Simulation summary

HSE06 run on ordered Cd₀.₇₅Zn₀.₂₅S₀.₂₅Se₀.₇₅ (P3m1) finished: calculated smallest direct gap = 1.569 eV
r2SCAN run on B2 RhAl (Pm-3m), -1.5% biaxial strain in the (001) plane finished: volume = 13 Å³ per atom
PBE0 run on C₈H₆O₂ (P2₁/c) finished: calculated smallest direct gap = 4.378 eV
HSE06 run on Na₃InCl₆ (R3) finished: volume = 26 Å³ per atom
TASK run on SiC₂N₄ (Pn3̄m), (111)-plane biaxial strain: +3.6% finished: calculated smallest direct gap = 5.572 eV
HSE06 run on Sc₂Co₃In (P6₃/mmc) finished: density of states within about 0.4 eV of the Fermi level = 0.415 states/eV per atom, spin polarisation near the Fermi level = -18.62 %, largest spin moment on one atom = 1.988 μB
r2SCANh run on B₂S₂O₉ (C2) finished: calculated smallest direct gap = 9.191 eV
r2SCAN run on Rb₂CuNiCl₆ (P3̄m1), (0001) plane strained biaxially by +2%, remaining dimensions unchanged (remark: doubtful: the average over energy may be far from the value at the Fermi level itself, and can even change the other way) finished: density of states within about 0.2 eV of the Fermi level = 0.492 states/eV per atom